First-principles data

Compound; Symmetry; System; Theory; Remark; γ_surf [J/m2]
Al3Li2SbO8; No. 166; (01-12) surface plane, another cut; r²SCAN; -; 1.81
BeInF3; Pnma; (001) surface; r2SCAN+rVV10; -; 0.25
OsLu2Li; No. 225; (111) surface plane; r²SCAN; -; 1.27
NaHf4OsBi2; I4/mcm; (110) surface; r²SCAN; -; 0.32
CeAsH; P63/mmc; (10-10) surface; r2SCAN+rVV10; -; 1.12
Au5Ba; No. 191; (21-31) surface plane; r²SCAN; -; 0.77
ordered Cs0.5Na0.5Pd2As2; No. 12; (001) surface plane; r²SCAN; -; 0.30
MoNi4; I4/m; (110) surface, no spin; r²SCAN; -; 2.83
Pd8P; No. 65; (001) surface plane; r²SCAN; -; 1.59
half-Heusler YPdBi; F-43m; (110) surface; r2SCAN+rVV10; -; 1.31
Cu2SrSi; No. 194; (0001) surface plane, another cut; r2SCAN+rVV10; -; 1.09
Cd2Ir4B3; No. 38; (001) surface plane; r2SCAN+rVV10; -; 0.97
BeIr; No. 221; (110) surface plane; r²SCAN; -; 2.74
IrSr2; No. 140; (100) surface plane; GGA-PBE; perhaps lowered by a distortion; 0.41
Heusler SnPd2Y; -; (110) surface plane; r2SCAN+rVV10; -; 1.28
titanium monosulphide (TiS); No. 194; (10-10) surface plane; GGA-PBE; -; 1.06
ScCuGe; P-62m; (20-21) surface; r²SCAN; -; 1.53
Pt2Ba; No. 191; (10-12) surface plane; GGA-PBE; -; 1.02
α-LiGaO2; R-3m; (10-17) surface; r2SCAN+rVV10; -; 1.21
Ag2PdRhBa4; No. 6; (10-2) surface plane; r²SCAN; -; 0.45
cubic Laves phase W2Hf; -; (311) surface plane; GGA-PBE; -; 3.02
TlCl3; R-3c; (11-26) surface; r2SCAN+rVV10; -; 0.25
Li4Ba3As4; Immm; (121) surface; r2SCAN+rVV10; -; 0.73
Al2PtLi; No. 225; (331) surface plane; r2SCAN+rVV10; -; 1.52
Hf2N2ICl; Pmmn; (001) surface; r2SCAN+D4; -; 0.09
Sn2Pt2La; No. 129; (112) surface plane; r²SCAN; -; 0.97
cadmium(II) selenide (CdSe); No. 225; (100) surface plane; r²SCAN; -; 0.33
ThN2H2; No. 62; (201) surface plane; r2SCAN+rVV10; -; 0.74
MAB phase AlMo2B2; -; (130) surface plane; r2SCAN+rVV10; -; 2.82
MgCu2-type Pt2Sr; -; (111) surface plane; r²SCAN; -; 1.16
barium digermanide (BaGe2); No. 191; (021) surface plane; r2SCAN+rVV10; perhaps lowered by a distortion; 0.57
Yb3GeO; No. 62; (210) surface plane; r2SCAN+rVV10; -; 1.33